## Dy-Mg-In compound DyMgIn in P-62m, no. 189, element: In
r²SCAN, initial state alone results
mean initial-state In 3d5/2 core-level binding energy: 443.47 eV
largest initial-state In 3d5/2 core-level shift between any two sites: 0.39 eV